DFT results

PBE0@PBE run on WMo3S5Se3 [Pm], +2.25% shear strain between [010] and [001] finished: calculated minimum vertical band gap = 2.332 eV
PBEsol run on monoclinic Ca2 O6 Pt1 V1 [#12] finished: average DOS within approximately ±0.2 eV of the Fermi level = 0.283 states/eV per atom, DOS spin polarization near EF = 88.12 %, maximum site-projected spin moment = 0.888 μB
PBE run on rhombohedral Pb7 S4 Se3 [#166], ordered R-3m structure with 14% unlike-atom pairs finished: average volume per atom = 28.8 Å^3/atom
PET-OMAD-S (machine-learned potential) run on vacancy-ordered double perovskite cesium tellurium iodide finished: average volume per atom = 43.2 Å^3/atom
PBEsol run on monoclinic In6 Se7 [#11], -0.75% biaxial strain parallel to (100) finished: longest Se–X distance (X = first-shell neighbor) = 3.085 Å, εzz (z normal to the (100) plane) = 0.634 %
MACE-MPA-0+D3(BJ) (machine-learned potential) run on monoclinic ordered WS1.5Se0.5 [#10] finished: average volume per atom = 18.4 Å^3/atom
PET-MAD-S 1.6 (machine-learned potential) run on hexagonal As2 P1 Y1 Zn3 [#187] finished: ΔHf = -0.51 eV per atom
TPSS run on orthorhombic Al3 Co1 Cu3 [#44] (remark: doubtful: it includes the strain energy of another functional's geometry) finished: ΔHf = -0.19 eV per atom
r2SCAN run on tetragonal O2 Pb1 S1 V1 [#123] finished: average DOS within approximately ±0.2 eV of the Fermi level = 0.253 states/eV per atom, DOS spin polarization near EF = 84.17 %, maximum site-projected spin moment = 1.189 μB
PET-OMat-S (machine-learned potential) run on tetragonal ordered Hf0.25Zr0.75O2 [#115], under +3.6% shear between [110] and [001] finished: E(ε) − E(0) = 0.689 meV/atom, shear stress = 0.557 GPa
PBE run on In4NP3 [R3m] finished: average volume per atom = 23.8 Å^3/atom
r2SCAN run on tetragonal Pt1 Rh1 W6 [#123] finished: a-axis lattice constant = 3.960 Å, c-axis length = 7.929 Å, volumetric mass density = 18.71 g/cm3, mean nearest-neighbor separation = 2.795 Å
PBE run on rhombohedral Pb1 S1 Sn1 Te1 [#160] finished: electron band mass = 0.42 m_0
PBEsol run on trigonal Al1 P2 Sc1 [#156] finished: hole eff. mass (directional harmonic avg.) = 2.230 m_0
PBE run on PtCoO2 delafossite (remark: doubtful) finished: average DOS within approximately ±0.2 eV of the Fermi level = 0.156 states/eV per atom
r2SCAN run on monoclinic C1 O4 Si1 [#4] finished: electron band mass = 0.55 m_0
LDA run on cubic potassium hexabromoselenate [#225], at p = 2 GPa finished: a-axis lattice constant = 9.864 Å, volumetric mass density = 4.405 g/cm3, mean nearest-neighbor separation = 2.737 Å [expt.: K2SeBr6 (K2PtCl6 type (J1_1), Fm-3m) at ambient pressure: a = 10.38 Å]
PW91 run on GaAlBN3 [P3m1], at 12 GPa finished: calculated minimum vertical band gap = 3.862 eV
PBEsol run on cubic Ba1 Hf1 O6 Sr1 Ti1 [#216], -0.75% biaxial strain parallel to (001) finished: calculated minimum vertical band gap = 2.463 eV
r2SCAN run on trigonal Mo1 Nb1 P4 Ta2 [#156], +1.5% biaxial strain parallel to (0001) finished: εzz (z normal to the (0001) plane) = -1.028 %
TPSS run on wurtzite ZnS [P63mc], started as wurtzite finished: calculated minimum vertical band gap = 2.282 eV [expt.: band gap = 3.91 eV (2H, 2 K, gap at Gamma)]
PBE0@PBE run on trigonal Al3 As1 P2 [#156], +1.6% biaxial strain parallel to (0001) finished: calculated minimum vertical band gap = 3.634 eV
optB88-vdW run on monoclinic C1 Ge1 Sn2 [#6] (remark: doubtful) finished: average DOS within approximately ±0.2 eV of the Fermi level = 0.363 states/eV per atom
PBE+D3(BJ) run on tetragonal Bi2Pd finished: ΔHf = -0.24 eV per atom